First-principles data

Crystal	Case	Method	Remark	Result
amorphous SiO<sub>2</sub> surface bearing 4.1 OH per square nanometer	etch step (*O)3SiF + PF3(g) → (*O)2SiF2 + *OPF2 (PF3 breaking the Si-O back bond), at the Si atom initially bonded to one F (1.58 Å) and three O (1.60, 1.61, 1.63 Å), 1.63 Å bond cleaved, 1.45 nm² surface cell	HSE06-D3(BJ)//r2SCAN+rVV10 with a ωB97M-V cluster correction	r2SCAN+rVV10 missed its lab check on barriers; one patch of a glass that a learned potential made; one site of one small amorphous model; the reference surface relaxed to a lower form; the surface is metastable, as it has a lower form	activation barrier (from the adsorbed state) 2.11 eV; transition-state energy (relative to the separated reactants) 1.67 eV; reverse barrier 2.93 eV; overall barrier (largest rise from any state to a later one) 2.11 eV
2×1-reconstructed Si(001), otherwise Br-terminated	reaction SiH3CH3(g) → SiH2CH3* + H* (dissociative adsorption) at the two atoms of one dimer (bare Si and bare Si), A = 2.36 nm² per surface cell	HSE06-D3(BJ)//r2SCAN+rVV10 with a ωB97M-V cluster correction	r2SCAN+rVV10 missed its lab check on barriers	activation barrier (from the adsorbed state) 0.41 eV; transition-state energy (relative to the separated reactants) -0.45 eV; reverse barrier 2.06 eV